First-principles data

1. orthorhombic IrMoGeSi (No. 65): PBEsol elastic Debye temperature 349.3 K
2. orthorhombic Zn2Pt2IrNiTa2 (No. 21): SevenNet-l3i5 (machine-learned potential) elastic Debye temperature 238.9 K
3. orthorhombic WTiSi2O8 (No. 44): PBEsol (remark: doubtful) elastic Debye temperature 684.5 K
4. triclinic SnZrNbWS8 (No. 2): GFN1-xTB (tight binding) elastic Debye temperature 239.0 K